First-principles data

At the PBE+D3(BJ) level, Co substituting for In in InGaS2 (P63mc) (1 in 8) shows a M_tot per cell of 2.001 μB and a maximum local spin moment of 1.686 μB.
At the GGA-PBE level, F substituting for O (site 1 of 4) in ZrTi3O8 (P2/m) (1 in 16) (remark: doubtful) shows a M_tot per cell of 0.274 μB and a maximum local spin moment of 0.093 μB.
At the GGA-PBE level, substitutional In on the Ca site (In_Ca) in PbCl2-type calcium fluoride (1 out of 8) shows a M_tot per cell of 1 μB and a maximum local spin moment of 0.485 μB.
According to HSE, substitutional Te on the As site (Te_As) in K₂Be₂AsP (P-6m2, #187) (1 out of 4) (remark: doubtful) has a M_tot per cell of 0.500 μB and a maximum local spin moment of 0.028 μB.
According to RPBE, a sheet of BC8 (middle pair) (remark: doubtful) has a M_tot per cell of 0.221 μB and a maximum local spin moment of 0.031 μB.
At the AM05 level, a neutral Al vacancy in Li2GaAlTe4 (I-4) (32-atom cell) (remark: doubtful: the moment doesn't fit the electron count, so bands are partly filled on this k-mesh) shows a M_tot per cell of 0.793 μB and a maximum local spin moment of 0.196 μB.
At the GGA-PBEsol level, a neutral Si vacancy (site 2 of 4) in GeSi2N4 (Pm) (42-atom cell) (remark: doubtful: the moment doesn't fit the electron count, so bands are partly filled on this k-mesh) shows a M_tot per cell of 3.889 μB and a maximum local spin moment of 0.675 μB.
At the LDA level, the neutral F interstitial (Fᵢ) in Li₂Se (lithium selenide) (Immm, #71) (24-atom supercell at +0.5% (110) epitaxial strain) shows a M_tot per cell of 0.900 μB and a maximum local spin moment of 0.241 μB.
According to MS2, a neutral W monovacancy (V_W) in Li₂NiW₂O₈ (P-1, #2) (periodic cell with 26 atoms) has a M_tot per cell of 4 μB and a maximum local spin moment of 0.914 μB.
According to GGA-PBEsol, substitutional Mg on the Bi site (Mg_Bi) (site 2 of 2) in a sheet of Bi₂InSbS₂Te₄ (1 out of 4) (remark: doubtful: the moment doesn't fit the electron count, so bands are partly filled on this k-mesh) has a M_tot per cell of 0.739 μB and a maximum local spin moment of 0.069 μB.
At the GGA-PBE level, a neutral K monovacancy (V_K) in K₂MgZnF₆ (Fm-3m, #225) (periodic cell with 30 atoms) (remark: doubtful) shows a M_tot per cell of 1 μB and a maximum local spin moment of 0.096 μB.
According to r²SCAN, substitutional Zn on the Al site (Zn_Al) in CaLaAlO₄ (I4mm, #107) (1 out of 5) has a M_tot per cell of 1 μB and a maximum local spin moment of 0.153 μB.
At the r²SCAN level, substitutional Ga on the C site (Ga_C) in LiC (Immm, #71) (1 out of 16) shows a M_tot per cell of 1 μB and a maximum local spin moment of 0.301 μB.
According to PBE+D3(BJ), In substituting for W in 3R-WS2 (R3m) (1 in 16) (remark: doubtful: the moment doesn't fit the electron count, so bands are partly filled on this k-mesh) has a M_tot per cell of 0.551 μB and a maximum local spin moment of 0.037 μB.
According to GGA-PBE, a neutral Cd-on-Ni antisite in CdNiO2 (R-3m) (28-atom cell) has a M_tot per cell of 11.99 μB and a maximum local spin moment of 1.531 μB.
According to HSE, substitutional In on the Ti site (In_Ti) in rhombohedral BTO (25% In substitution) (remark: doubtful) has a M_tot per cell of 0.498 μB and a maximum local spin moment of 0.054 μB.